Formula	Space group	Case	Theory	Remark	Total spin magnetic moment of the cell [μ_B]	Maximum local spin moment [μ_B]
tetragonal FeCuSr2O3S	P4/nmm	Y-for-Sr substitution (9-fold site), doped with 25% yttrium	HISS	-	9	3.954
FeIn2O4	I41/amd	neutral Fe-on-In antisite, 28-atom cell	HSE	-	21	4.202
Cu2ZnSiS4	Pmn21	Ni substituting for Cu, 1 in 8	r²SCAN	-	1	0.853
orthorhombic Na2CsH2F	Immm	neutral Na vacancy defect, calculated in a cell of 30 atoms	BEEF-vdW	doubtful: the moment doesn't fit the electron count, so bands are partly filled on this k-mesh	0.835	0.047
tetragonal HgAg2O4	I4_1/a	Zn-for-Ag substitution, 1 of 8 replaced	r²SCAN	-	1	0.205
Cd7STe6	R3m	Al substituting for Cd (site 5 of 7), 1 in 21	HSE	doubtful	0.000	0.000
δ-AlLiO2	-	Hg-for-Al substitution, 1 of 10 replaced	vdW-DF-cx	-	1	0.223
t-HfO2	-	W-for-Hf substitution, doped with 6.25% tungsten	r²SCAN	-	2	1.118